According to r2SCAN with half a core hole, an O atom (neighbours Zn at 2.05 Å (which has 4 O), In at 2.17 Å (5 O), In at 2.19 Å (3 O), In at 2.30 Å (6 O); 2.94 Å from the defect) at an O vacancy (charge 0; the missing O was bonded to 2 In and 1 Zn; nearest metals In at 1.8 Å, Zn at 2.2 Å, In at 2.5 Å, Ga at 3.3 Å and In at 3.6 Å) in low-density amorphous InGaZnO4 (4.75 g/cm³) (broadening width 1 eV, energies corrected to reproduce the experimental peak in ZnO) (remark: not checked against measurements; a learned potential made the glass; includes a lasting rearrangement of the glass) has a X-ray absorption cross-section σ at O K-edge peak 1 of 4 of 1.33 Mb, an O K-edge XAS peak cross-section (peak 2 of 4) of 0.68 Mb, a photoabsorption cross-section σ at the 3rd of 4 O K-edge peaks of 0.89 Mb and an O K-edge absorption cross section at the 4th of 4 peaks of 0.60 Mb.